Computed values

C15 PrOs₂ | r2SCAN | L* 85 | CIE a* 5 | CIELAB b* -2 | colour coordinate C* (CIELAB) 6
Zr₃Sn₂ in P4/mbm | r2SCAN | L* 74 | CIE a* 3 | CIELAB b* 2 | colour coordinate C* (CIELAB) 4
CuAu2Zn in I4/mmm | r2SCAN | L* 91 | CIE a* 3 | CIELAB b* 30 | colour coordinate C* (CIELAB) 30
TiNb₃Sn₂B₂ in P3m1 | r2SCAN | L* 74 | CIE a* -1 | CIELAB b* -2 | colour coordinate C* (CIELAB) 3